Computed values

Task: estimate the r2SCAN result for Pd9Au2Zn (P4/mmm).
Answer: absorption of a small sphere in water (400 to 700 nm) 19 μm²/μm³ and absorption of a small sphere in water (700 to 1350 nm) 3.9 μm²/μm³

Q: What does r2SCAN give for ZrTa2Al4 (I4/mmm)?
A: The nearest neighbours (Al–Al) is 2.63 Å, the nearest neighbours (Ta–Ta) is 2.70 Å and the nearest neighbours (Zr–Al) is 2.90 Å.

Q: What does r2SCAN give for Pt7GaGe2Bi2 (I4/mmm)?
A: The nearest neighbours (Pt–Ge) is 2.43 Å, the nearest neighbours (Pt–Ga) is 2.77 Å and the nearest neighbours (Pt–Bi) is 2.81 Å.

Task: estimate the r2SCAN+SOC result for RbAgThSe3 (Cmcm).
Answer: r2SCAN gap with the coupling 2.36 eV

Task: estimate the r2SCAN result for Co2MnSn (P4/mmm).
Answer: bulk modulus 151 GPa

Q: What does r2SCAN give for Ti2Al4C5 (R-3m)?
A: The permittivity at 633 nm (ε1) is 1.5 and the permittivity at 633 nm (ε2) is 12.

Q: What does r2SCAN give for Pa2BeB10 (Pbam)?
A: The field gradient Vzz (Be) is 0.11 ×10²¹ V/m², the field gradient's asymmetry (Be) is 0.09, the quadrupole coupling size (Be) is 0.141 MHz and the highest NQR line (Be) is 0.071 MHz.

Q: What does r2SCAN give for UPuRuPd (F-43m)?
A: The electrons per atom (filled shells, Pu 5f) is 5.4, the band centre from the Fermi level (filled shells, Pu 5f) is -1.22 eV, the electrons per atom (filled shells, Ru 4d) is 7.1, the band centre from the Fermi level (filled shells, Ru 4d) is -2.35 eV, the electrons per atom (filled shells, Pd 4d) is 9.0 and the band centre from the Fermi level (filled shells, Pd 4d) is -3.84 eV.

Task: estimate the r2SCAN result for Sr2LaAl2O7 (I4/mmm).
Answer: theoretical band gap 0.00 eV

Q: What does r2SCAN give for YHfRhIr (F-43m)?
A: The mean Bader basin volume (Y) is 13.1 Å³, the mean Bader basin volume (Hf) is 13.9 Å³, the mean Bader basin volume (Rh) is 21.6 Å³ and the mean Bader basin volume (Ir) is 25.6 Å³.

Task: estimate the r2SCAN result for La2Cu2Ag (Cmmm).
Answer: mean Bader basin volume (La) 23.8 Å³, mean Bader basin volume (Cu) 19.6 Å³ and mean Bader basin volume (Ag) 29.5 Å³

Task: estimate the r2SCAN result for LiAgTiF6 (P-31c).
Answer: electrons per atom (filled shells, Ag 4d) 9.9, band centre from the valence band top (filled shells, Ag 4d) -0.57 eV, electrons per atom (filled shells, Ti 3d) 1.7, band centre from the valence band top (filled shells, Ti 3d) -5.45 eV, electrons per atom (filled shells, F 2p) 5.6 and band centre from the valence band top (filled shells, F 2p) -4.29 eV

Task: estimate the r2SCAN shifted to the HSE06 gap result for LiYb2OsO6 (P21/c).
Answer: refractive index at 589 nm (at 7° from a) 2.39, refractive index at 589 nm (nearly perpendicular to the ab plane) 2.77 and refractive index at 589 nm (along b) 3.51

Q: What does r2SCAN+U+rVV10 give for KWCl6 (C2/c)?
A: The Neel temperature is 3.6 K, the mean field temperature is 5.1 K, the Curie Weiss temperature is -3.4 K, the magnon bandwidth is 3.1 meV, the fastest magnon speed is 1.9 km/s and the slowest magnon speed is 0.66 km/s.

Task: estimate the r2SCAN result for FeAu5 (P-62m).
Answer: colour CIELAB (L*) 81, colour CIELAB (a*) 4, colour CIELAB (b*) 2 and colour CIELAB (C*) 5

Q: What does r2SCAN give for LaCeCu2Ge2 (P-3m1)?
A: The colour CIELAB (L*) is 72, the colour CIELAB (a*) is 3, the colour CIELAB (b*) is 5 and the colour CIELAB (C*) is 6.

Task: estimate the r2SCAN result for ErS2 (P4/nmm).
Answer: plasma frequency 5.57 eV, rms Fermi velocity 13.2 ×10⁵ m/s, resistivity times mean free path 21.0 ×10⁻¹⁶ Ω m², lowest plasma frequency 0.28 eV, highest plasma frequency 6.82 eV and resistivity times mean free path along best axis 14.0 ×10⁻¹⁶ Ω m²

Task: estimate the r2SCAN+rVV10 result for C19H16AuClN2 (Cc).
Answer: nearest neighbours (H–C) 1.08 Å, nearest neighbours (C–C) 1.35 Å, nearest neighbours (N–C) 1.35 Å, nearest neighbours (Au–C) 1.98 Å and nearest neighbours (Au–Cl) 2.31 Å

Q: What does r2SCAN give for CeAuZn (Pnma)?
A: The states at Fermi level with spin-orbit coupling is 0.59 per eV per atom.

Task: estimate the r2SCAN result for TiZn (P4/mmm).
Answer: bulk modulus 116 GPa

Task: estimate the r2SCAN+SOC result for ScW2Fe9 (R-3m).
Answer: magnetic anisotropy constant -3.32 MJ/m³, magnetic anisotropy energy -0.36 meV per magnetic atom and spin magnetisation 1.48 T

Task: estimate the r2SCAN+rVV10 result for KLiBr2 (Cmcm).
Answer: volume 28.6 Å³ per atom

Task: estimate the r2SCAN+U shifted to the HSE06 gap result for RbPbCrF6 (P3).
Answer: refractive index at 589 nm (across c) 1.65 and refractive index at 589 nm (along c) 1.61

Task: estimate the r2SCAN+SOC result for ZrTi3Sb2 (Pmc21).
Answer: orbital moments (spins along a, Zr) -0.001 μB and orbital moments (spins along b, Zr) -0.003 μB